Formula & Case & Method & Remark & BE(Rh 3d5/2) relative to the Fermi edge with single-line experimental calibration [eV] & Rh 3d5/2 binding energy shift relative to the substrate peak [eV] \\
\hline
bare Rh(111) & surface Rh atom (bonded to 2 H and 9 Rh; 0.1 Å above the adsorbate-free surface's top heavy atom; one of 6 alike) beside reacted trisilylamine (split into H3NSi3 (on Rh) and 6 × H (on Rh)), coverage 1.01 per nm² & PBEsol ΔSCF on r2SCAN+rVV10 geometries & its lab check passed, but had no case like this; other products may be lower & 306.81 & -0.40 \\